crystal  symmetry  case  method  result
orthorhombic AgCuCoSn  Pmmm, orthorhombic  -  RPA@r2SCAN  E_f 0.14 eV per atom
Bi2S2Te  Immm  -  HSE06  computed band gap 1.20 eV
CH3Cl3Sn  Pnma  +2.4% shear strain between [001] and [010]  HSE06+D3(BJ)  computed smallest valence-to-conduction band gap at the same k-point 5.115 eV; mh* (harmonic average over directions) 1.346 m0
Ag3CoCu6Al2  Cm  -  HSE03  computed band gap 0.00 eV
V7Ni  I4/mmm  -  PBEsol  reflectivity R(λ = 589 nm) 65.09 %; real part of the complex refractive index at 589 nm 2.603; Im(ñ) at 589 nm 4.104; real part of the complex refractive index at 193 nm 0.712; Im(ñ) at 193 nm 2.286
monoclinic W2Nb2C3  C2/m, monoclinic  -  r2SCAN  E_f -0.28 eV per atom
rhombohedral MgBiSeS  R3m, rhombohedral  -  PBEsol  average volume per atom 22.3 Å3/atom
trigonal In2TeSe  P-3m1, trigonal  -  GW (G0W0@r2SCAN)  computed smallest valence-to-conduction band gap at the same k-point 1.042 eV
W2VS5Te  P3m1  -  r2SCAN+D3(BJ)  E_f -0.84 eV per atom
tetragonal Co2PdGeSi2  P4/mmm, tetragonal  under 3 GPa pressure  r2SCAN  dilatation ΔV/V -1.628 %
Sb2S3  -  sheet, +0.8% uniaxial strain along a shortest lattice vector  PBEsol+D3  ionization energy 5.54 eV
CrRuP  Pnma  at 7.5 GPa  HSE06  computed smallest valence-to-conduction band gap at the same k-point 0.586 eV; maximum atom-resolved spin moment 3.370 μ_B; median energy of optical excitations 2.502 eV
trigonal Hf2Co3Si4  P-3m1, trigonal  -  r2SCAN  E_f -0.33 eV per atom
InGaPAs  Pmm2  -0.8% biaxial strain in the (001) plane  HSE06  a-axis length 4.042 Å; b-axis lattice constant 4.050 Å; unit-cell parameter c 17.58 Å; crystal density 5.028 g/cc; average distance from each atom to its closest neighbor 2.461 Å; minimum first-shell coordination distance d_min of In 2.535 Å
orthorhombic NbGeW2Si2  Amm2, orthorhombic  -  r2SCAN  crystal density 10.86 g/cc; average distance from each atom to its closest neighbor 2.576 Å; a-axis length 3.356 Å; b-axis lattice constant 4.287 Å; unit-cell parameter c 12.53 Å; average distance from the Nb site to its 10 nearest neighbors 2.728 Å
tetragonal Tl2TaSCl5  I4mm, tetragonal  -  PBEsol  electron band mass 1.22 m0